Within ωB97M-V//PBE0-D3(BJ), gaseous ZrCl (remark: spin-orbit coupling is treated only roughly; a ground state's spin is unsure) is found to have an electronic ground-state spin multiplicity of 4. Within HSE06, Zn on Si's site in Si2ON2 in Cmc21 (remark: a charge may not be stable; the host's gap may be too narrow) is found to have a (+1/+2) thermodynamic transition level above the valence band edge of 0.27 eV, a (+1/+2) thermodynamic transition level below the conduction band edge of 6.33 eV, a (0/+1) thermodynamic transition level above the valence band edge of 0.45 eV and a donor ionization energy (0/+1) of 6.15 eV. Within ωB97M-V//ωB97X-D3(BJ), the gas-phase dissociation GaH2(OH)⁻ → GaH2⁻ + OH (remark: not checked against measurements) is found to have a ΔE_diss(0 K) of 3.49 eV. Within r²SCAN ΔSCF on r²SCAN+rVV10 geometries, an F atom (bonded to Mo; F-Mo 1.83 Å; one of 2 alike) of intact adsorbed MoF6 on pristine Cu(111) (at a coverage of 1.14/nm²) (remark: not checked against measurements) is found to have an initial-state term of ΔEB(F 1s) relative to F attached to Mo in MoF6 gas, after adding the work function Φ of the adsorbate-free surface of -1.50 eV. the dissociation of adsorbed Ir(CH2CHCH) into adsorbed Ir and CH2CHCH on the Si-terminated (011) surface of IrSi (lattice parameters b < a < c) was studied in harmonic transition-state theory on optB88-vdW//rev-vdW-DF2 (remark: the same calculation in rev-vdW-DF2 missed its lab check on barriers; the surface itself rearranges), where its log10 of the rate constant of the forward reaction in s⁻¹ at 200 °C equals 2.6, its log10 of the rate constant of the forward reaction in s⁻¹ at 300 °C equals 4.4, its log10 of the rate constant of the forward reaction in s⁻¹ at 400 °C equals 5.7 and its base-10 logarithm of the per-site reverse rate constant in s⁻¹ at 300 °C and unit coverages equals 6.1. Within r²SCAN, Ti-doped InGaZnO4 (R3m, 25% of Ga sites substituted, 3.1×10²¹ cm⁻³) (crystal with separate Ga and Zn layers, neutral dopants in a periodic supercell, undoped r2SCAN lattice parameters, without SOC) (remark: the same calculation in HSE06 missed its lab check; dopant states pin the Fermi level, so the carrier count is an estimate) is found to have a c-axis electron conductivity mass of the pristine host under equivalent rigid-band n-type doping of 0.642 m₀ and an optical mass tensor component normal to c for undoped host bands rigidly filled to the same electron density of 0.462 m₀. oxygen interstitial (O_i) in amorphous InGaZnO4 (at a site where it rests at charge 0 as a peroxide ion, with O bonded to Ga at 1.94 Å, Ga at 2.32 Å, and O bonded to Ga at 1.89 Å, Zn at 2.27 Å, Zn at 2.36 Å, Fermi level at the conduction band minimum, against ½O2) was studied in DD-PBE0 (remark: a learned potential made the glass; not checked against measurements, and a related check on crystals missed; one site in one model), where its defect formation energy E^f[X^q] for q = 0 equals 1.12 eV and its defect formation energy E^f[X^q] for q = -2 equals -1.92 eV. The reaction O-H* + AlMe3 → O-AlMe2* + CH4 (first ligand exchange) on hydroxylated α-Al2O3(0001), with 15.3 bridging OH per nm² (1.37 nm² cell) was studied in RPBE//r²SCAN+rVV10 (remark: r2SCAN+rVV10 missed its lab check on barriers), where its activation barrier relative to the adsorbed state equals 1.06 eV, its ETS − E(separated reactants) equals 0.67 eV and its ΔE‡_rev (adsorbed products) equals 2.14 eV. Within rev-vdW-DF2 on r²SCAN+rVV10 geometries, one Cl2 molecule in hydrogen-free a-SiOC containing 9 at.% carbon (Si42C10O64 cell) (lowest-energy solute site in one amorphous cell, centred 3.28 Å from the nearest atom of the solute-free host, minimum solute–host separation r(Cl–O) = 2.73 Å) (remark: not checked against measurements; the glass is a bond-switching model; for the intact gas, which may also react with the glass) is found to have a solution energy (relative to the free gas, negative if bound) of -0.64 eV. Within ωB97X-D3(BJ) (ωB97X-V for some structures), the gas-phase addition WOF4 + H2O → W(OH)2F4 is found to have an entropy of the singlet transition state relative to the separated reactants at 298 K and 1 bar of -143.2 J/(mol K) and a change in zero-point energy on going from the free reactants to the singlet transition state of -1.2 kJ/mol. an O-vacancy complex with 2 N in place of 2 neighboring O, near the interface between amorphous Al2O3 and the amorphous InGaZn4O7 beneath it (0.2 Å from interface 1 on the amorphous Al2O3 side) was studied in HSE06 (remark: one site in one model), where its net spin moment, q = +3 equals 1 Bohr magnetons and its max. Hirshfeld spin per atom (N, q = +3) equals 0.67 Bohr magnetons. the reaction Ta(NH3)Cl5* → Ta(HCl)(NH2)Cl4* on N-terminated ε-TaN(10-11) was studied in RPBE//rev-vdW-DF2 (remark: this method puts whole depositions too far uphill), where its surface reaction energy ΔE, each adsorbate in its own cell equals 2.24 eV. Within r²SCAN+rVV10, a freestanding HfO2 membrane with (-101) faces and 12 cation layers, derived from the monoclinic P21/c polymorph (pristine surface) (remark: not checked against measurements) is found to have a cation sublattice layer spacing L1–L2 (L1 at the surface, both faces averaged) of 1.792 angstrom, a cation sublattice layer spacing L2–L3 (L1 at the surface, both faces averaged) of 1.954 angstrom, a cation sublattice layer spacing L3–L4 (L1 at the surface, both faces averaged) of 1.987 angstrom, a cation sublattice layer spacing L4–L5 (L1 at the surface, both faces averaged) of 1.958 angstrom, a cation sublattice layer spacing L5–L6 (L1 at the surface, both faces averaged) of 1.967 angstrom and a cation sublattice layer spacing L6–L7 (L1 at the surface, both faces averaged) of 1.971 angstrom. Within r²SCAN+rVV10, the reaction SiH3Cl(g) → SiH3* + Cl* (dissociative adsorption) at the two atoms of one dimer (bare Si and bare Si) on silicon (001)-2x1 passivated with chlorine except at the sites involved (in-plane supercell area of 2.36 nm²) is found to have a length of the new Si-Si bond in the product of 2.36 Å and a new Cl-Si bond length in the product of 2.06 angstrom. The reaction CH3O3S* + H2O → MeSO3H + OH* at a full inhibitor layer of methanesulfonic acid (bound by MeSO3H + OH* → CH3SO3* + H2O; 3.4 per nm²) on amorphous SiO2 with 4.1 OH/nm² (at a gas pressure of 10 Pa, in a 1.45 nm² simulation cell) was studied in transition-state theory on HSE06-D3(BJ)//r²SCAN+rVV10 (remark: r2SCAN+rVV10 missed its lab check on layers' densities and losses; one patch of a glass that a learned potential made; the slab has a lower form), where its kB T² d ln k/dT for the reaction from the adsorbed state at 250 °C equals 0.96 eV, its decadic logarithm of the rate coefficient in s⁻¹ for reaction out of the adsorbed state at 250 °C equals 1.3, its decadic logarithm of the reverse reaction rate constant, k in s⁻¹, at 250 °C equals 6.2, its Arrhenius activation energy for desorption of the gaseous product at 250 °C equals 0.63 eV, its log10 of the desorption rate constant of the gaseous product in s⁻¹ at 250 °C equals 11.6 and its log10 of the reactive sticking probability at 250 °C equals -9.5. Within r²SCAN+rVV10, AbA/BcB/CaC/AbA/BcB/CaC/AbA-stacked 7-layer MoS2 (bottom-up stacking notation, uppercase anions) (remark: not checked against measurements) is found to have a contribution of layer 4 from the bottom to the conduction band minimum of 0.00 %, a contribution of layer 5 from the bottom to the conduction band minimum of 0.00 %, a contribution of layer 6 from the bottom to the conduction band minimum of 0.00 % and a contribution of layer 7 from the bottom to the conduction band minimum of 0.00 %.